Calculations on interstitial Cl in amorphous In-Ga oxide (In:Ga = 1:5) (at a site where it rests at charge -1 as a chloride ion, with Cl bonded to In at 2.58 Å, Ga at 2.65 Å, Fermi level at the conduction band minimum, against ½Cl2) with DFT (r2SCAN) (remark: a learned potential made the glass; not checked against measurements; one site in one model) yield a formation energy (charge -1) of -0.52 eV.

Calculations on CH3O adsorbed on Al-terminated Al3Ta(110) precovered with 10.8 O per nm² (1.4 nm² cell) with rev-vdW-DF2 (remark: this method missed its lab check on clean surfaces; the surface itself rearranges; the layer rearranges into a lower form than its reference; the layer has a lower arrangement that the search missed) yield a formation energy (against CH4(g), H2O(g) and H2(g)) of -1.55 eV and a change in adsorption energy from the clean surface (positive if weaker) of -1.11 eV.

Calculations on AlCl4 adsorbate on D0₂₃-type ZrAl3(110), Al termination with optB88-vdW//rev-vdW-DF2 (remark: the same calculation in rev-vdW-DF2 missed its lab check) yield a formation energy (against Al(s), HCl(g) and H2(g)) of -6.94 eV.

Calculations on atomic C adsorbed on Si-terminated NbSi2(10-12) precovered with 13.7 Si per nm² (1.53 nm² cell) with r2SCAN+rVV10//rev-vdW-DF2 (remark: the same calculation in rev-vdW-DF2 missed its lab check on clean surfaces; the layer has a lower arrangement that the search missed) yield a formation energy (against CH4(g) and H2(g)) of 1.61 eV and a change in adsorption energy from the clean surface (positive if weaker) of -0.41 eV.

Calculations on near-interface H interstitial in the m-ZrO2(001)/a-SiO2 stack (0.4 Å into amorphous SiO2 from interface 1, bonded to 1 O at charge +1 and to 2 Zr at charge -1, E_F at the VBM of monoclinic ZrO2, H2 molecule reference) with DFT (r2SCAN) (remark: one site in one model; the H stays a proton, with its electrons on the stack's own atoms; not checked against measurements) yield a formation energy (charge 0) of 1.25 eV.

Calculations on atomic Ir adsorbed on Al/Ir-terminated IrAl(110) precovered with 5.9 AlCl per nm² (A = 1.02 nm²) with RPBE//rev-vdW-DF2 (remark: the same calculation in rev-vdW-DF2 missed its lab check on clean surfaces; an adsorbed state may be short-lived) yield a formation energy (against Ir(s)) of -0.50 eV and a change in adsorption energy from the clean surface (positive if weaker) of -2.03 eV.

Calculations on a vacant In site near the interface of HfO2 with In-terminated InAs(001) (3.5 Å into the InAs from interface 2, the lower cation-terminated (001) face of InAs against HfO2, at a site bonded to 4 As, Fermi level at the VBM of InAs, against tetragonal In) with hybrid DFT (HSE06) (remark: one site in one model; a nearby site is lower; a lower state of another sort isn't counted; a hybrid's energy for a metal is a doubtful reference; not checked against measurements) yield a formation energy (charge -3) of 4.61 eV.

With optB88-vdW//rev-vdW-DF2, we obtain for PF2 adsorbed on the Rh(100) surface (remark: the same calculation in rev-vdW-DF2 missed its lab check) a formation energy (against HF(g), PH3(g) and H2(g)) of -3.07 eV.

With HISS, we obtain for an O vacancy near the interface of amorphous SiO2 on β-Ga2O3(-201) (5.7 Å into the amorphous SiO2 from interface 1, at a site bonded to 2 Si, Fermi level at the VBM of β-Ga2O3, against O2 molecules) (remark: one site in one model; not checked against measurements) a formation energy (charge +1) of 4.39 eV and a formation energy (charge 0) of 5.89 eV.

With hybrid DFT (HSE06), we obtain for HfSiO4/Si(001) interface with a nearby oxygen vacancy (2.9 Å into the amorphous HfSiO4 from interface 2, the lower (001) face of Si against HfSiO4, at a site bonded to 3 Hf, Fermi level at the VBM of Si, against O2 molecules) (remark: one site in one model; includes a wider rearrangement of the stack; not converged with the cell's size; not checked against measurements) a formation energy (charge 0) of 4.82 eV.

With r2SCAN+rVV10//rev-vdW-DF2, we obtain for CH3CHC adsorbed on the Ir(100) surface (remark: the same calculation in rev-vdW-DF2 missed its lab check) a formation energy (against CH4(g) and H2(g)) of 1.87 eV.

With r2SCAN+rVV10//rev-vdW-DF2, we obtain for Ru(CH3NC(CH3)NCH2)(Me-amd)(CO)2 adsorbed on Al/Ru-terminated RuAl(110) (Me-amd: N,N'-dimethylacetamidinate) (remark: the same calculation in rev-vdW-DF2 missed its lab check; the slab's lower magnetic state isn't used) a formation energy (against Ru(s), CH4(g), NH3(g), H2O(g) and H2(g)) of 9.86 eV.

Calculations on incoming H atom adsorbed on Mo(321) with 5.4 I per nm² already on the surface (A = 1.11 nm²) with rev-vdW-DF2 (remark: this method missed its lab check on clean surfaces) yield a formation energy (against H2(g)) of -0.55 eV and a change in adsorption energy from the clean surface (positive if weaker) of 0.22 eV.

Calculations on Al(CH3)3Cl adsorbed on Al/Cu-terminated η2-CuAl(001) (axes b < c < a) with rev-vdW-DF2 (remark: this method missed its lab check) yield a formation energy (against Al(s), CH4(g), HCl(g) and H2(g)) of -0.77 eV.

With RPBE on r2SCAN geometries, we obtain for neutral V(Al) in cubic AlRh (space group Pm-3m, #221) (remark: not checked against measurements) a formation energy (against bulk Al) of 1.89 eV.

Calculations on In_Hf defect near the interface between amorphous HfO2 and the amorphous InGaZn4O7 beneath it (2.0 Å into amorphous HfO2 from interface 2, site bonded to 8 O, E_F at the VBM of amorphous InGaZn4O7, vs tetragonal In and hcp Hf) with DFT (r2SCAN) (remark: one site in one model; not converged with the cell's size; not checked against measurements) yield a formation energy (charge -1) of 7.84 eV.

With hybrid DFT (HSE06), we obtain for the H interstitial near the SiO2/4H-SiC(1-100) interface (1.8 Å into the amorphous SiO2 from interface 2, bonded to 1 O at charge +1, bonded to 1 C at charge -1, Fermi level at the VBM of 4H-SiC, against H2 molecules) (remark: one site in one model; not converged with the cell's size; its depth differs with its charge; not checked against measurements) a formation energy (charge -1) of 0.93 eV.

With rev-vdW-DF2, we obtain for SiHI2 adsorbed on the Co/Si-terminated (100) surface of CoSi precovered with 0.6 iPr-dad per nm² (1.56 nm² cell, iPr-dad: 1,4-diisopropyl-1,4-diazabutadiene) (remark: this method missed its lab check on clean surfaces; an adsorbed state may be short-lived) a formation energy (against HI(g), SiH4(g) and H2(g)) of -3.93 eV.

Calculations on Al(C2H5)(hfac) adsorbed on Al/Cu-terminated θ-CuAl2(101) (hfac: hexafluoroacetylacetonate) with r2SCAN+rVV10//rev-vdW-DF2 (remark: the same calculation in rev-vdW-DF2 missed its lab check) yield a formation energy (against Al(s), CH4(g), H2O(g), HF(g) and H2(g)) of 8.17 eV.

With hybrid DFT (HSE06), we obtain for the Hf_Si substitutional defect near the interface of Hf0.5Zr0.5O2(100) in its orthorhombic phase on amorphous SiO2 (2.1 Å into the amorphous SiO2 from interface 2, at a site bonded to 4 O, Fermi level at the VBM of orthorhombic Hf0.5Zr0.5O2, against hcp Hf and Si) (remark: one site in one model; includes a wider rearrangement of the stack; not converged with the cell's size; a hybrid's energy for a metal is a doubtful reference; not checked against measurements) a formation energy (charge +1) of -2.48 eV and a formation energy (charge 0) of -0.81 eV.

Calculations on SiH3 adsorbed on Si-terminated tetragonal WSi2(112) precovered with 12.9 O per nm² (1.24 nm² cell) with RPBE//rev-vdW-DF2 (remark: the same calculation in rev-vdW-DF2 missed its lab check on clean surfaces; the surface itself rearranges; may include a further rebuilding of the surface) yield a formation energy (against SiH4(g) and H2(g)) of 0.40 eV.

Calculations on a near-interface oxygen interstitial in a-HfO2/ML-WS2 (0.1 Å into the monolayer WS2 from interface 1, bonded to 1 S at charge 0, bonded to 1 H + 1 Hf at charge -2, Fermi level at the VBM of monolayer WS2, against O2 molecules) with HISS (remark: one site in one model; the defect moves or rebonds away from this site; not checked against measurements) yield a formation energy (charge -2) of 1.78 eV.

With hybrid DFT (HSE06), we obtain for N on O's site near the interface of monoclinic HfO2(001) on amorphous SiO2 (0.5 Å into the monoclinic HfO2 from interface 2, at a site bonded to 2 Hf + 1 Si, Fermi level at the VBM of monoclinic HfO2, against N2 molecules and O2 molecules) (remark: one site in one model; not checked against measurements) a formation energy (charge +2) of 3.08 eV, a formation energy (charge +1) of 4.03 eV, a formation energy (charge 0) of 5.08 eV and a formation energy (charge -1) of 7.22 eV.

With DFT (r2SCAN), we obtain for an O vacancy near the interface of amorphous Al2O3 on ZnO(11-20) (0.8 Å into the amorphous Al2O3 from interface 2, at a site bonded to 2 Al + 1 Zn, Fermi level at the VBM of ZnO, against O2 molecules) (remark: one site in one model; not converged with the cell's size; not checked against measurements) a formation energy (charge +1) of 4.64 eV and a formation energy (charge 0) of 6.01 eV.